Simulation summary

We ran PBEsol on HSE06 geometries on the complex formed by a P-for-Si substitution and a N-for-O substitution (P_Si–N_O) in ZrSiO4 in I41/amd (charge +1, spin 1/2, about Cs symmetry, nucleus: P with 3 O at 1.54 Å and 1 N at 1.63 Å, part of the defect, 1.63 Å from the atom with the most spin) (remark: the isotropic part lacks core polarization; in a test radical the isotropic part was over 25% off the all-electron value) and found that its A_iso(³¹P) is -76.7 MHz and its ³¹P anisotropic hyperfine coupling constant b (A∥ = a + 2b) is -2.07 MHz.
We ran PBEsol on HSE06 geometries on a P-on-Ga antisite defect (P_Ga) in zincblende GaP (charge -1, spin 1/2, about C3v symmetry, nucleus: P with 3 P at 2.29 to 2.30 Å, part of the defect and with the most spin) (remark: the isotropic part lacks core polarization; in a test radical the isotropic part was over 25% off the all-electron value) and found that its A_iso(³¹P) is 1522 MHz and its ³¹P anisotropic hyperfine coupling constant b (A∥ = a + 2b) is 85.4 MHz.
We ran HSE06 on the complex formed by a P-on-In antisite defect and a Mg-for-In substitution (P_In–Mg_In) in zincblende InP in F-43m (charge 0, spin 1/2, about C1 symmetry, nucleus: P with 1 P at 2.27 Å and 3 In at 2.61 to 2.65 Å, 4.05 Å from the atom with the most spin) (remark: the isotropic part lacks core polarization) and found that its A_iso(³¹P) is 105 MHz and its ³¹P anisotropic hyperfine coupling constant b (A∥ = a + 2b) is 20.1 MHz.